Calculated properties

We ran DFT (PBEsol) on W4IrNi intermetallic (R-3m) and found that its calculated band gap is 0.00 eV.

When GeSi3O8 (Pmmm) is calculated with DFT (PBE), the calculated band gap is 3.95 eV.

We ran DFT-LDA on phase V anhydrous sodium sulfate and found that its calculated band gap is 5.21 eV.

We ran DFT (PBEsol) on niobium vanadium nitride (Nb2VN3) (C2/m) (+3% biaxial strain in the (001) plane) and found that its calculated band gap is 0.00 eV.

When NaLiV4O8 (F-43m) (on the lattice of NaLiTi4O8) is calculated with AM05, the calculated band gap is 0.00 eV.

We ran r2SCAN meta-GGA on GeSi2N4 (P21/m) and found that its calculated band gap is 3.94 eV.

When low quartz (silicon(IV) oxide) (-3% biaxial strain in the (0001) plane, other dimensions held) is calculated with revPBE, the calculated band gap is 5.91 eV. Experimentally, unstrained SiO2 (quartz, P3121) has a band gap of 9.0 eV (approximate).

We ran DFT-LDA on normal spinel dimagnesium titanate (Fd-3m) (at 7.5 GPa) and found that its calculated band gap is 4.61 eV.

When chromium molybdenum nitride (CrMoN2) (Pmm2) is calculated with DFT (PBE), the calculated band gap is 0.00 eV.

We ran DFT (PBEsol) on Ca2AgSn intermetallic (Amm2) (-2.4% uniaxial strain along [001], other dimensions held) and found that its calculated band gap is 0.00 eV.

We ran PBE0@PBE on W3MoSSe7 (P3m1) (+2% biaxial strain in the (0001) plane) and found that its calculated band gap is 1.71 eV.

We ran HSE06@PBE on LiAuF6 (lithium hexafluoroaurate) (R-3) (-1.6% biaxial strain in the (0001) plane) and found that its calculated band gap is 4.41 eV.